First-principles data

formula  system  method  remark  result
monoclinic β polymorph of Ga2O3 (C2/m) with Ga-site Lu doping (site fraction 8.33%, dopant density 3.2×10²¹/cm³)  periodic array of neutral dopants, site beside 6 O, at the undoped r2SCAN lattice, no spin-orbit coupling  LAK on r2SCAN geometries  not checked against measurements  rms electron–impurity matrix element times supercell volume at momentum transfer 0.87 Å⁻¹, 1.74 eV from the band edge 24 eV Å³
InGaZnO4 (R3m) containing 1.4×10²¹ cm⁻³ of Hf_In defects (11.1% of In sites)  crystal with Ga and Zn in separate layers, periodic array of neutral dopants, at the undoped r2SCAN lattice, site symmetry m, no spin-orbit coupling  TASK on r2SCAN geometries  not checked against measurements; another form is close in energy, and other methods may prefer it  rms electron–impurity matrix element times supercell volume at momentum transfer 0.73 Å⁻¹, 1.51 eV from the band edge 45 eV Å³
Ge (Fd-3m) substitutionally doped with 1.4×10²¹ cm⁻³ Sn (3.12 at.%)  periodic array of neutral dopants, at the undoped r2SCAN lattice, no spin-orbit coupling, conduction band edge taken at L  TASK on r2SCAN geometries  not checked against measurements  rms electron–impurity matrix element times supercell volume at momentum transfer 1.11 Å⁻¹, 0.03 eV from the band edge 36 eV Å³
R3m-structured InGaZnO4 with 4.9×10²⁰ Al atoms per cubic centimeter in place of 4% of its In atoms  crystal with Ga and Zn in separate layers, periodic array of neutral dopants, at the undoped r2SCAN lattice, no spin-orbit coupling  r2SCAN meta-GGA  not checked against measurements  rms electron–impurity matrix element times supercell volume at momentum transfer 0.50 Å⁻¹, 0.80 eV from the band edge 32 eV Å³
Si (Fd-3m) with Bi on 0.781% of the Si sites (3.9×10²⁰ cm⁻³)  periodic array of neutral dopants, at the undoped r2SCAN lattice, no spin-orbit coupling  r2SCAN meta-GGA  not checked against measurements  rms electron–impurity matrix element times supercell volume at momentum transfer 0.58 Å⁻¹, 0.04 eV from the band edge 46 eV Å³
heavily Sb-doped Si3Ge (P-4m2) with 0.694% substitution on the Si sublattice (2.5×10²⁰ cm⁻³)  ordered alloy, periodic array of neutral dopants, site beside 2 Si and 2 Ge, at the undoped r2SCAN lattice, site symmetry mm2, no spin-orbit coupling  LAK on r2SCAN geometries  not checked against measurements; another form is close in energy, and other methods may prefer it  rms electron–impurity matrix element times supercell volume at momentum transfer 0.38 Å⁻¹, 0.18 eV from the band edge 7 eV Å³
3C-SiC (F-43m) with P on 1.56% of the C sites (7.6×10²⁰ cm⁻³)  periodic array of neutral dopants, at the undoped r2SCAN lattice, no spin-orbit coupling  HSE06 on r2SCAN geometries  not checked against measurements  rms electron–impurity matrix element times supercell volume at momentum transfer 1.44 Å⁻¹, 0.00 eV from the band edge 81 eV Å³
heavily Te-doped Si3Ge (P-4m2) with 6.25% substitution on the Ge sublattice (7.5×10²⁰ cm⁻³)  ordered alloy, periodic array of neutral dopants, at the undoped r2SCAN lattice, no spin-orbit coupling  r2SCAN meta-GGA  not checked against measurements  rms electron–impurity matrix element times supercell volume at momentum transfer 0.57 Å⁻¹, 0.21 eV from the band edge 39 eV Å³
heavily doped InAs (F-43m) with 3.7% substitution of As by Se ([Se] = 6.6×10²⁰ cm⁻³)  periodic array of neutral dopants, at the undoped r2SCAN+rVV10 lattice, no spin-orbit coupling  TASK on r2SCAN geometries  not checked against measurements  rms electron–impurity matrix element times supercell volume at momentum transfer 0.60 Å⁻¹, 1.21 eV from the band edge 82 eV Å³
Bi-substituted SiGe (F-43m, Ge-site dopant fraction 6.25%, dopant concentration 1.5×10²¹ cm⁻³)  ordered alloy, periodic array of neutral dopants, at the undoped r2SCAN lattice, no spin-orbit coupling  HSE06 on r2SCAN geometries  not checked against measurements  rms electron–impurity matrix element times supercell volume at momentum transfer 1.13 Å⁻¹, 0.07 eV from the band edge 120 eV Å³
Pb-substituted SiGe (F-43m, Ge-site dopant fraction 6.25%, dopant concentration 1.5×10²¹ cm⁻³)  ordered alloy, periodic array of neutral dopants, at the undoped r2SCAN lattice, no spin-orbit coupling  HSE06 on r2SCAN geometries  not checked against measurements  rms electron–impurity matrix element times supercell volume at momentum transfer 1.13 Å⁻¹, 0.07 eV from the band edge 51 eV Å³
Si3Ge (P-4m2) with Sn on 2.08% of the Ge sites (2.5×10²⁰ cm⁻³)  ordered alloy, periodic array of neutral dopants, at the undoped r2SCAN lattice, no spin-orbit coupling  LAK on r2SCAN geometries  not checked against measurements  rms electron–impurity matrix element times supercell volume at momentum transfer 0.38 Å⁻¹, 0.18 eV from the band edge 16 eV Å³